First-principles data

According to r2SCAN+U, CeNiO6Te (P42nm) has a density of 6.17 g/cm³ and an energy above competing phases of 75 meV/atom.